{"compound": "orthorhombic cobalt monoboride (210) grown on tetragonal PZT 50/50 (110) [perovskite (100)]", "method": "r2SCAN+rVV10", "remark": "this method failed a lab check: work of separation", "ideal work of separation [J/m^2]": 1.59}
{"compound": "4H-SiC(0001) contacted by Pd2As", "method": "DFT-r2SCAN", "γ_int [J/m^2]": 1.02}
{"compound": "O-terminated diamond(111) contacted by palladium hydride", "method": "r2SCAN with HSE06 band edges", "remark": "this method failed its lab check", "electron Schottky barrier [eV]": 4.33, "hole Schottky barrier [eV]": 0.96}
{"compound": "antifluorite diiridium phosphide (100) grown on tetragonal strontium disulfide (001)", "method": "r2SCAN+rVV10", "remark": "this method failed a lab check: work of separation", "ideal work of separation [J/m^2]": 3.03}
{"compound": "hexagonal dihafnium sulfide (0001) grown on pyrochlore bismuth iridate (111)", "method": "r2SCAN+rVV10", "ideal work of separation [J/m^2]": 4.70, "shortest interatomic distance across the interface [Å]": 2.08, "Φ(Hf2S) − Φ(Bi2Ir2O7) [eV]": 0.37}
{"compound": "Pr0.6Zr0.4O1.03N0.44/4H-SiC interface", "method": "dielectric-dependent PBE0", "remark": "a learned potential made the glass; 4f levels left out", "calculated insulator bandgap E_g [eV]": 3.720}
{"compound": "TiB on Ge(110)", "method": "r2SCAN with HSE06 band edges", "remark": "this method failed its lab check", "electron Schottky barrier [eV]": 0.52, "hole Schottky barrier [eV]": 0.13}
{"compound": "germanium dioxide/gallium nitride interface", "method": "DFT-r2SCAN", "remark": "a learned potential made the glass", "dielectric film density [g/cm3]": 3.559, "insulator ε_∞": 2.553}
{"compound": "cubic YbHg(111) grown on orthorhombic titanium digermanide (010)", "method": "r2SCAN+rVV10", "ideal work of separation [J/m^2]": 2.21, "shortest interatomic distance across the interface [Å]": 2.84, "Φ(YbHg) − Φ(TiGe2) [eV]": -2.02}
{"compound": "hexagonal Sc5Si3(0001) grown on cubic TiW(111) [bcc (111)]", "method": "r2SCAN+rVV10", "ideal work of separation [J/m^2]": 4.35, "shortest interatomic distance across the interface [Å]": 2.52, "Φ(Sc5Si3) − Φ(TiW) [eV]": -0.25}
{"compound": "β-Ga2O3/β-AlInxGa1−xO3 (x = 0.5) (substrate: β-In0.25Ga1.75O3(010))", "method": "a dielectric-dependent hybrid + spin-orbit coupling", "remark": "this method failed a lab check: barrier for holes", "valence band offset of β-Ga2O3 with respect to β-AlIn0.5Ga0.5O3 [eV]": 0.071}
{"compound": "palladium(111) coating on rock salt-structured barium oxide (001)", "method": "r2SCAN+rVV10 with HSE06 band edges", "electron Schottky barrier [eV]": 1.95}